Calculated properties

formation of dmap* and SiH$_3$* from SiH$_3$OCH(CH$_2$N(CH$_3$)$_2$)(CH$_3$)* on the NiSi(111) surface terminated by Ni and Si, dmap: 1-dimethylamino-2-propoxide; optB88-vdW//rev-vdW-DF2 (remark: not checked against measurements); ΔE$_{rxn}$ (species adsorbed separately) -1.17 eV
the reaction Ni(EtCp)* → Ni* + (EtCp)* on Al/Ni-terminated NiAl(110); optB88-vdW//rev-vdW-DF2 (remark: this method puts whole depositions too far uphill); ΔE$_{rxn}$ (species adsorbed separately) 1.55 eV
SiCl$_3$CH$_3$* → CH$_3$* + SiCl$_3$* on Si-terminated C54-TiSi$_2$(111); rev-vdW-DF2 (remark: not checked against measurements); ΔE$_{rxn}$ (species adsorbed separately) -0.20 eV
the reaction cyclo[CH2CH2CH2CHCH]* → cyclo[CH2CH2CHCHCH]* + H* on Si-terminated Mo5Si3(110); r2SCAN+rVV10//rev-vdW-DF2 (remark: not checked against measurements); ΔE$_{rxn}$ (species adsorbed separately) 0.36 eV
a-SiO$_2$ with an OH site density of 4.1 sites/nm², reaction O-H* + Hf(NMe2)4 → O-Hf(NMe2)3* + HNMe2 (Hf(NMe2)4 = tetrakis(dimethylamido)hafnium) at a full inhibitor layer of butyl(dimethylamino)dimethylsilane (bound by SiMe2(nBu)(NMe2) + H* → SiC6H15* + C2H7N; 2.1 per nm²), surface cell area 1.45 nm²; rev-vdW-DF2//r2SCAN+rVV10 (remark: not checked against measurements; one patch of a glass that a learned potential made; the slab has a lower form); E(adsorbed products) − E(separated reactants) -0.67 eV; reaction energy from the separated reactants to the separated products -0.34 eV
surface reaction SiFI* → SiF* + I* on the Si-terminated PtSi(011) surface (axes b < a < c); r2SCAN+rVV10//rev-vdW-DF2 (remark: not checked against measurements); ΔE$_{rxn}$ (species adsorbed separately) -0.56 eV
carbon-depositing step CCCC* → CCC* + C* on the (10-15) face of ruthenium; RPBE//rev-vdW-DF2 (remark: not checked against measurements); ΔE$_{rxn}$ (species adsorbed separately) -0.13 eV
clean Si(001)-(2×1), reaction C2H2(g) → C2H2* (addition to dangling bonds; one C atom bonds to each site) at the two atoms of one dimer (bare Si and bare Si), 2.36 nm² supercell; rev-vdW-DF2//r2SCAN+rVV10 (remark: not checked against measurements); reaction energy relative to the separated reactants -2.76 eV
organosilicate glass (SiCOH) with one methyl group to three Si (modelled as Si30C10O55H30), reaction Si-CH3 + H2O → Si-OH + CH4 of one molecule with one Si-CH3 bond, at one 1.83 Å bond picked for a low product, with the attacked Si bonded to 3 O and 1 C, and the leaving C to 3 H and 1 Si at angles of 109°, 112° and 113° to the bond; r2SCAN+rVV10 (remark: this method missed its lab check on reaction energies; the glass is a bond-switching model); ΔE$_{rxn}$ (vs. free molecule + empty glass, by-product removed to the gas phase, negative = favourable) -1.43 eV
a-HfO$_2$ with an OH site density of 6.7 sites/nm², reaction O-H* + HfCp2Me2 → O-Hf(C5H5)2Me* + CH4 (HfCp2Me2 = bis(cyclopentadienyl)dimethylhafnium) at a full inhibitor layer of butanethiol (bound by BuSH + OH* → C4H9S* + H2O; 3.3 per nm²), surface cell area 1.19 nm²; ωB97M-V//r2SCAN+rVV10 (remark: not checked against measurements; a surface atom is drawn up, over an unknown barrier; one patch of a glass that a learned potential made); E(adsorbed products) − E(separated reactants) -0.49 eV
BI(a) → B(a) + I(a) dissociation step on the Mo(110) facet; rev-vdW-DF2 (remark: not checked against measurements); ΔE$_{rxn}$ (species adsorbed separately) -0.98 eV
SiBr$_2$* → SiBr* + Br* on the Si-terminated tetragonal WSi$_2$(112) surface; RPBE//rev-vdW-DF2 (remark: not checked against measurements); ΔE$_{rxn}$ (species adsorbed separately) -0.44 eV